First-principles data

According to DFT (PBE), Mn2ZnAl in P4/mmm (-0.8% uniaxial strain along [001]) has a calculated band-gap energy of 0.00 eV.